{"compound": "L21 AlRu₂Nb", "system": "at p = 6 GPa", "method": "AM05", "density of states within about 0.2 eV of the Fermi level [states/eV per atom]": 0.088}
{"compound": "B1 TaC", "system": "-1.6% isotropic strain within the (001) plane", "method": "r²SCAN", "lowest optical phonon at the zone centre (negative if imaginary) [cm⁻¹]": 511.0}
{"compound": "γ-AlTi", "system": "(001) plane strained biaxially by +3%, remaining dimensions unchanged", "method": "PBE", "density of states within about 0.2 eV of the Fermi level [states/eV per atom]": 0.966, "mean Fermi velocity [10⁵ m/s]": 3.528, "Drude plasma energy (mean over directions) [eV]": 4.589, "Drude plasma energy (in the basal plane) [eV]": 4.750, "Drude plasma energy (along c) [eV]": 4.247, "resistivity times mean free path, ρλ (mean over directions) [10⁻¹⁶ Ω m²]": 9.299}
{"compound": "zinc-blende CdSe", "space_group": "F-43m", "system": "+1.6% biaxial strain in the (001) plane", "method": "vdW-DF-cx", "calculated smallest direct gap [eV]": 0.512, "observed": "unstrained CdSe (zincblende, F-43m): band gap 1.7 eV (300 K)"}